Computed values

[r2SCAN+rVV10] (101) surface of α-cristobalite SiO2 with 4.9 Q³ silanols/nm², gain peak (mostly the O-H stretch of hydrogen-bonded OH bonded to Si) in the infrared difference spectrum (after less before, reacting groups only, field normal to the surface, 20 cm-1 line width) of the step O-H* + SiMe2(NMe2)2 → O-SiMe(NMe2)2* + CH4, simulation cell of 1.6 nm² (remark: such values missed their lab check in r2SCAN+rVV10; the product may have lower forms): ω_harm = 2673 cm^-1
[rev-vdW-DF2] β-Si3N4(0001) with 6.0 NH2 and 6.0 NH per nm², band of the antisymmetric deformation of CH3 bonded to N (mixed with the antisymmetric deformation of CH3 bonded to C; scissor of CH2 bonded to C and N; 6 modes per cell) at the reacting site after the step N-H* + Hf(NEtMe)4 → N-Hf(NEtMe)3* + HNEtMe, 1.5 nm² cell (remark: such values missed their lab check in r2SCAN+rVV10; the product may have lower forms): mean harmonic wavenumber weighted by IR intensity = 1433 cm^-1
[GGA-PBEsol] clean 2×1-reconstructed Si(001) surface, band of the Si-P stretch of PH2 bonded to Si (mixed with the motion of the slab's own bonds; one mode per cell) at the reacting site after the step PH3(g) → PH2* + H* (at the two atoms of one dimer (bare Si and bare Si)), simulation cell of 2.4 nm² (remark: the product may have lower forms): ω_harm = 454 cm^-1
[r²SCAN] zinc-blende Si0.5Ge0.5, H-vacancy pair (H_i–V_Si), an ordered alloy, charge -1, C3v symmetry, local vibrational mode: the 2nd highest of 2, a bend or wag of H across its bond to Ge, 2-fold degenerate (remark: the ground state's spin is unsure; another spin is lower in r2SCAN): harmonic vibrational wavenumber = 538 cm^-1, harmonic frequency calculated in the 64-atom host supercell with one k-point = 531 cm^-1
[PBEsol at r2SCAN's lattice] alpha-Al2O3, Hf-C pair (HfAl–CO), charge -1, C1 symmetry, local vibrational mode: the 2nd highest of 2 (remark: its lab check passed, but had no case like this): harmonic vibrational wavenumber = 917 cm^-1
[PBEsol at r2SCAN's lattice] m-HfO2, Sr-C pair (SrHf–CO), charge +2, at a 3-fold site of O, C1 symmetry, local vibrational mode: the 3rd highest of 3, mostly of atoms other than the defect's C (remark: its lab check passed, but had no case like this; may lie within the host's longitudinal optical band): harmonic vibrational wavenumber = 830 cm^-1
[RPBE at r2SCAN's lattice] monoclinic ZrO2, Mg-C pair (MgZr–CO), charge +2, at a 3-fold site of O, C1 symmetry, local vibrational mode: the 2nd highest of 3, mainly a stretch of O-C (remark: its lab check passed, but had no case like this): harmonic vibrational wavenumber = 1068 cm^-1
[ωB97X-D3(BJ)] gaseous HOI⁺, doublet, cation of: hypoiodous acid: harmonic wavenumber of normal mode 1 of 3 in order of increasing frequency = 752 cm^-1, harmonic wavenumber of normal mode 2 of 3 in order of increasing frequency = 1105 cm^-1, harmonic wavenumber of normal mode 3 of 3 in order of increasing frequency = 3689 cm^-1
[RPBE] 2H-WSe2, vacancy-O pair (VW–OSe), 2H polytype, at the measured lattice, charge 0, Cs symmetry, local vibrational mode: the 3rd highest of 4 (remark: the ground state's spin is unsure; may lie within the host's longitudinal optical band): harmonic vibrational wavenumber = 305 cm^-1
[r²SCAN] zinc-blende AlAs (F-43m), interstitial H, charge +1, Cs but nearly C3v symmetry, local vibrational mode: the 2nd highest of 6 (remark: may lie within the host's longitudinal optical band): harmonic vibrational wavenumber = 418 cm^-1, harmonic frequency calculated in the 64-atom host supercell with one k-point = 422 cm^-1, wavenumber ν̃ in the harmonic approximation for ²H on the defect's H site = 409 cm^-1
[ωB97X-D3(BJ)] gaseous IrH2, name: iridium dihydride: harmonic wavenumber of normal mode 1 of 3 in order of increasing frequency = 705 cm^-1, harmonic wavenumber of normal mode 2 of 3 in order of increasing frequency = 2372 cm^-1, harmonic wavenumber of normal mode 3 of 3 in order of increasing frequency = 2416 cm^-1
[RPBE at r2SCAN's lattice] bixbyite Y2O3, H interstitial (H_i), charge -1, C3 symmetry, local vibrational mode: the 2nd highest of 2: harmonic vibrational wavenumber = 971 cm^-1
[r2SCAN+rVV10] AlN(10-10) fully covered with Al–NH2 and N–H groups (one adsorbate per top-layer Al or N), loss peak (mostly the N-H stretch of weakly hydrogen-bonded NH bonded to three Al) in the infrared difference spectrum (after less before, reacting groups only, field normal to the surface, 20 cm-1 line width) of the step N-H* + Hf(NEtMe)4 → N-Hf(NEtMe)3* + HNEtMe, simulation cell of 0.9 nm² (remark: noisy force constants; the product may have lower forms): ω_harm = 3293 cm^-1
[ωB97X-D3(BJ)] gaseous BHCl2⁻, doublet, anion of: dichloroborane: harmonic wavenumber of normal mode 1 of 6 in order of increasing frequency = 238 cm^-1, harmonic wavenumber of normal mode 2 of 6 in order of increasing frequency = 581 cm^-1, harmonic wavenumber of normal mode 3 of 6 in order of increasing frequency = 646 cm^-1, harmonic wavenumber of normal mode 4 of 6 in order of increasing frequency = 733 cm^-1, harmonic wavenumber of normal mode 5 of 6 in order of increasing frequency = 995 cm^-1, harmonic wavenumber of normal mode 6 of 6 in order of increasing frequency = 2530 cm^-1
[rev-vdW-DF2] 4H-SiC(0001), with one OH on each top Si atom, band of the bend of OH bonded to Si (3 modes per cell) at the reacting site before the step O-H* + SiMe3(NMe2) → O-SiMe3* + HNMe2, 1.0 nm² cell (remark: an idealized termination): mean harmonic wavenumber weighted by IR intensity = 1009 cm^-1
[ωB97X-D3(BJ)] gaseous RuCl2, name: ruthenium dichloride: harmonic wavenumber of normal mode 1 of 4 in order of increasing frequency = 64 cm^-1, harmonic wavenumber of normal mode 2 of 4 in order of increasing frequency = 66 cm^-1, harmonic wavenumber of normal mode 3 of 4 in order of increasing frequency = 362 cm^-1, harmonic wavenumber of normal mode 4 of 4 in order of increasing frequency = 431 cm^-1
[ωB97X-D3(BJ)] gaseous CuFCl⁻, singlet, anion of: chlorofluorocopper: harmonic wavenumber of normal mode 1 of 4 in order of increasing frequency = 137 cm^-1, harmonic wavenumber of normal mode 2 of 4 in order of increasing frequency = 139 cm^-1, harmonic wavenumber of normal mode 3 of 4 in order of increasing frequency = 326 cm^-1, harmonic wavenumber of normal mode 4 of 4 in order of increasing frequency = 531 cm^-1
[r2SCAN+rVV10] Ge(100)-(2×1), with one OH and one H on each dimer, and every OH on the same side of the row, band of the skeletal bend at Ge bonded to three Ge and O (mixed with the Hf-O stretch of OH bonded to Ge and Hf; antisymmetric Hf-Cl stretch of Cl bonded to Hf; one mode per cell) at the reacting site after the step O-H* + HfCl4 → O-HfCl3* + HCl, 1.3 nm² cell (remark: the product may have lower forms): ω_harm = 373 cm^-1, harmonic wavenumber with deuterium substituted for hydrogen = 366 cm^-1
[RPBE at r2SCAN's lattice] InGaZnO4 (P2/m), Al on Ga's site next to a vacancy of O, Ga and Zn ordered in rows, charge +2, C1 symmetry, local vibrational mode: the 3rd highest of 4, mostly of atoms other than the defect's Al (remark: its lab check passed, but had no case like this; the structure may be metastable in r2SCAN; may lie within the host's longitudinal optical band): harmonic vibrational wavenumber = 725 cm^-1
[rev-vdW-DF2] clean Si0.25Ge0.75(001)-2×1, band of the umbrella of SiH3 bonded to Si (one mode per cell) at the reacting site after the step Si2H6(g) → Si2H5* + H* (at the two atoms of one dimer (bare Si and bare Si)), 2.5 nm² cell (remark: the product may have lower forms): ω_harm = 804 cm^-1
[r²SCAN] wurtzite GaN (P63mc), S on N's site next to interstitial H, charge 0, Cs symmetry, local vibrational mode: the highest of 3, mainly a stretch of Ga-H: harmonic vibrational wavenumber = 1884 cm^-1, wavenumber ν̃ in the harmonic approximation for ²H on the defect's H site = 1344 cm^-1
[ωB97X-D3(BJ)] gaseous C2F⁺, triplet, cation of: fluoroethynyl radical: harmonic wavenumber of normal mode 1 of 3 in order of increasing frequency = 201 cm^-1, harmonic wavenumber of normal mode 2 of 3 in order of increasing frequency = 1009 cm^-1, harmonic wavenumber of normal mode 3 of 3 in order of increasing frequency = 1905 cm^-1
[PBEsol at r2SCAN's lattice] rutile SnO2 (P42/mnm), vacancy of Sn next to interstitial H, charge -3, C1 but nearly Cs symmetry, local vibrational mode: the 2nd highest of 3 found about its light atoms, a bend or wag of H across its bond to O (remark: further local modes may be missing): harmonic vibrational wavenumber = 1048 cm^-1
[rev-vdW-DF2] bare Co(0001) surface, band of the symmetric C-H stretch of CH3 bonded to C (one mode per cell) at the reacting site after the step EtSH → SEt* + H* (EtSH dissociates at a bond to H), simulation cell of 0.8 nm² (remark: such values missed their lab check in r2SCAN+rVV10; the product may have lower forms): ω_harm = 2927 cm^-1